aqueous cleavage of the Si-H bond of Si(SiH3)3-H (a cluster model of silicon) by HF2⁻ with NH4⁺, 3 additional explicit water molecules, 1 M preassociated etchant, associative pathway by ωB97M-V/SMD//B3LYP-D4 (remark: this method missed its lab check) -> gas-phase electronic energy term in the Gibbs free energy barrier ΔG‡ at 25 °C 65.6 kJ/mol, continuum solvation contribution to ΔG‡ at 25 °C -24.0 kJ/mol, vibrational zero-point term in the activation Gibbs energy at T = 25 °C -2.8 kJ/mol, ΔH_therm contribution to ΔG‡(25 °C) 2.6 kJ/mol, activation entropy term −TΔS‡ at 25 °C 47.4 kJ/mol
Mg and Si co-doped wurtzite AlN (16.7% and 16.7% of cation sites, respectively), (0001) film, biaxial strain ε = 0%, one quasi-random cation arrangement in an Al₃₂Mg₈Si₈N₄₈ cell by r2SCAN+rVV10 (remark: not checked against measurements) -> unit-cell dimension a 3.116 Å, lattice parameter c 4.983 Å
twofold-coordinated N with a dangling bond (bonded to two Si) near Si₃N₄/Al₀.₂₅Ga₀.₇₅N interfaces on polar Al₀.₂₅Ga₀.₇₅N faces, 2.4 Å into the amorphous Si3N4 from interface 2, the N face, (000-1), of Al0.25Ga0.75N against Si3N4, total charge 0, reaction: N• + H2 → N-H + H by r2SCAN (remark: one path at one site in one model; an end point may not be fully relaxed; the end differs between HSE06 and r2SCAN; not checked against measurements) -> final-state energy relative to the isolated neutral dangling bond and gas-phase H₂ 0.43 eV
cubic InP (No. 216), missing In atom (v_In), charge -1, spin 1, about C2v symmetry by DD-PBE0 on HSE06 geometries (remark: such values missed their lab check; a lower, rearranged state exists; the ground state is unsure; not corrected for spin contamination; values under 150 MHz may be the supercell's) -> spin-spin contribution to the zero-field splitting D -827 MHz, magnitude of the zero-field splitting parameter E (spin-spin contribution only) 117 MHz
the gas-phase ion-pair formation e⁻ + ZrF4(AsH3) → ZrF3(AsH3)⁺ + F⁻ + e⁻ by B2GP-PLYP-D3(BJ)//ωB97X-D3(BJ) (remark: not checked against measurements) -> reaction threshold energy from thermochemistry at 0 K 9.57 eV
bare hexagonal La2O3(0001), top La atom (originally bonded to 6 O) carrying 2 OCH3 (the surface has 2 H on its O atoms), 1.20 nm² cell by r2SCAN+rVV10 -> Bader charge on La 2.13 e, net Bader charge of all ligands -1.50 e, outward displacement Δz of the lanthanum atom 0.19 Å, shortest La–surface bond length 2.35 Å, number of surface atoms still bonded to the La atom 6
a-InGaZnO₄ (low density, 5.24 g/cc), H atom (neighbours Ga at 1.63 Å (which has 3 O), Zn at 1.73 Å (3 O); nearest O at 2.66 and 2.72 Å) at an O vacancy holding one H (charge +1; as H on metal; the missing O was bonded to 2 Ga and 1 Zn; nearest metals Ga at 1.7 Å, Zn at 1.8 Å, Ga at 2.8 Å, Zn at 3.4 Å and Ga at 3.7 Å) by LAK on r2SCAN geometries (remark: such values missed their lab check, which had only other elements; a learned potential made the glass; the structure isn't a minimum in HSE06; includes a lasting rearrangement of the glass) -> electric quadrupole coupling constant C_Q of the ²H nucleus 0.097 MHz, ηQ 0.08
V_Ga decorated with H near the a-Al₂O₃/a-InGaZnO₄ interface, 2.2 Å deep in a-InGaZnO₄, measured from interface 1 by HSE06 (remark: one site in one model; the passivant doesn't stay bonded at the defect) -> total spin moment in charge state 0 0.00 Bohr magnetons, closest-neighbor bond length of the H atom, to O, charge state 0 0.969 Å, IAO partial charge on H (charge state 0) 0.40 e
one Ru atom filling a monovacancy 4.5 Å beneath the Ti(0001) surface by BEEF-vdW on rescaled rev-vdW-DF2 geometries (remark: the same calculation in rev-vdW-DF2 missed its lab check on pure metals; magnetic, but relaxed without spin) -> substitution energy of Ru for Ti relative to bulk Ru and bulk Ti -0.50 eV
gas-phase reaction BMeCl2 → BMeCl + Cl by r2SCAN-D4//PBE0-D3(BJ) (remark: not checked against measurements) -> bond dissociation energy at 298 K (as an enthalpy) 494.7 kJ/mol
α-Ga2O3 (R-3c), C on O's site by r2SCAN (remark: the spin is unsure) -> C local moment for q = -1 (PAW sphere) 0.38 Bohr magnetons
amorphous gallium-zinc oxide (1:2 Ga:Zn), O atom (bonded to 1 Ga and 3 Zn; 3.25 Å from the defect) at an O vacancy (charge +2; the missing O was bonded to 4 Zn; nearest metals Zn at 2.1 Å, Zn at 2.4 Å, Zn at 2.5 Å, Zn at 2.9 Å and Ga at 3.0 Å) by LAK on r2SCAN geometries (remark: such values missed their lab check; a learned potential made the glass; includes a lasting rearrangement of the glass) -> ¹⁷O quadrupolar coupling constant C_Q 2.93 MHz
van der Waals stack of 5 MoS₂ sheets in the order AbA, BcB, AbA, CaC, AbA, anion positions in capital letters, lowest atomic plane first by rev-vdW-DF2 (remark: not checked against measurements) -> vdW gap d_vdW between layers 1 and 2 from the bottom (atomic plane to atomic plane) 3.018 Å, vdW gap d_vdW between layers 2 and 3 from the bottom (atomic plane to atomic plane) 3.017 Å, vdW gap d_vdW between layers 3 and 4 from the bottom (atomic plane to atomic plane) 3.018 Å, vdW gap d_vdW between layers 4 and 5 from the bottom (atomic plane to atomic plane) 3.020 Å
Kr–Ta pair (neutral atoms, isolated), lowest-energy state found, with respect to the isolated atoms by scalar-relativistic PBE0 (remark: not checked against measurements) -> interaction energy ΔE_int at 0.8 Å 545.8 eV, interaction energy ΔE_int at 0.9 Å 340.8 eV, interaction energy ΔE_int at 1 Å 218.4 eV
HCN/NiAl(110) with mixed Al/Ni termination by rev-vdW-DF2 -> closest C(ads)–Al(surf) contact 2.08 Å, closest C(ads)–Ni(surf) contact 2.14 Å, closest N(ads)–Al(surf) contact 1.83 Å, closest N(ads)–Ni(surf) contact 2.01 Å, adsorbate C–H bond length 1.10 Å, adsorbate C–N bond length 1.33 Å
hexagonal GaN, migration of the P_N–v_N pair, path: the lowest for long-range travel, charge +1 by DD-r2SCAN (remark: a rival form or path lies close; not checked against measurements) -> migration volume (positive if pressure raises the barrier) 2.7 Å^3, biaxial strain sensitivity of the activation energy for migration, (001) plane, tension positive -132 meV/%, (∂Em/∂ε)_min over orientations, uniaxial stress along [100], tension positive -102 meV/%, maximum strain derivative of the migration barrier over orientations, uniaxial stress along [100] (tensile strain positive) 61 meV/%
SiH₂Cl₂/chlorinated rutile-TiO₂(110) (Cl_t 2.6 nm⁻², Cl_br 2.6 nm⁻²), coverage 0.87 per nm², reacted: split into SiHCl2 (on O) and H (on Cl), 1 Si-H bond opened by r2SCAN+rVV10 (remark: not checked against measurements; depends on the slab's thickness; other products may be lower) -> reactive adsorption energy relative to the gas-phase molecule (negative = exothermic) -0.81 eV
Cu(100) with 3.9×10¹⁴ F/cm² on its terrace, etch step *CuF + *F → CuF2(g) (the Cu is an adatom, and takes F from the terrace), A = 1.01 nm² per surface cell by RPBE//r2SCAN+rVV10 (remark: not checked against measurements; a higher saddle may lie on the way) -> activation energy barrier 0.11 eV, ETS − E_products(ads) 0.48 eV
gas-phase reaction Si(OCH3)3(CH2CH2CH3) + Si(OH)(CH3)(OSiH3)2 → Si(CH3)(OSiH3)2(OSi(OCH3)2(CH2CH2CH3)) + CH3OH, second reactant: a molecular model of a silanol beside a methyl; surface modeled: a low-k organosilicate by ωB97M-V//ωB97X-D3(BJ) -> κ_Eckart (highest TS, 100 °C) 1.7, κ_Eckart (highest TS, 200 °C) 1.4, κ_Eckart (highest TS, 300 °C) 1.2, κ_Eckart (highest TS, 400 °C) 1.2
adsorbed SiH₃Cl on the silicon-terminated (111) surface of CoSi₂ already bearing 5.4 SiCl per square nanometer, lateral cell area: 1.12 nm² by RPBE//rev-vdW-DF2 (remark: the same calculation in rev-vdW-DF2 missed its lab check on clean surfaces) -> energy of adsorption (negative = exothermic) 0.22 eV, E_ads − E_ads(clean surface), positive if weaker 0.08 eV
gas-phase electron-impact dissociative ionization e + MoOBr₂ → MoOBr⁺ + Br + 2e by CCSD(T)//ωB97X-D3(BJ) (remark: not checked against measurements; some of this molecule's thresholds have a large triples correction) -> reaction threshold energy from thermochemistry at 0 K 11.98 eV
the reaction HCOOH* → CHOH* + O* on Rh(211) by optB88-vdW//rev-vdW-DF2 (remark: the same calculation in rev-vdW-DF2 missed its lab check) -> barrier height from the adsorbed reactant to the transition state 0.90 eV, ETS relative to the gas-phase reactant -0.12 eV
Zr–N bond scission in ZrF₃-NHZr(OH)₃ (oxidized Zr nitride surface cluster) by aqueous H₂O₂ with retention of the O–O bond, microsolvated by 3 additional H2O, etchant at 1 M, associative route (new group binds the metal first), not the lowest identified by r2SCAN-D4/SMD//B3LYP-D4 (remark: this method missed its lab check; the metal has fewer neighbors than in many solids, so may react far more easily than its film; the metal may hold too few waters; ωB97M-V's barriers on metals are below measured ones; forms with a further bridge, which can be much lower, were left out) -> ΔG‡ at 25 °C (maximum rise in G from the reactants or any prior minimum) 49.2 kJ/mol
gaseous tBu-dad, name: 1,4-di-tert-butyl-1,4-diazabutadiene by binary-encounter-Bethe (BEB) theory on Hartree-Fock orbitals with an ωB97M-V threshold (remark: not checked against measurements) -> total ionization cross section at an incident electron energy of 10 eV 0.124 Å², total ionization cross section at an incident electron energy of 12 eV 0.608 Å², total ionization cross section at an incident electron energy of 15 eV 2.53 Å², total ionization cross section at an incident electron energy of 20 eV 8.43 Å², total ionization cross section at an incident electron energy of 30 eV 17.8 Å², total ionization cross section at an incident electron energy of 50 eV 26.0 Å²